Computed values

With RPBE//rev-vdW-DF2, we obtain for the loss of one H atom from adsorbed CH3CH to the Ir(111) surface, leaving CH2CH* and H* (remark: not checked against measurements) a reaction energy (each species adsorbed separately) of -0.17 eV. Calculations on the surface step Rh(CH3)(CO)2* + H* → Rh(CO)2* + CH4* on the Al/Rh-terminated (110) face of RhAl with rev-vdW-DF2 (remark: this method puts whole depositions too far uphill) yield a reaction energy (each species adsorbed separately) of -0.54 eV.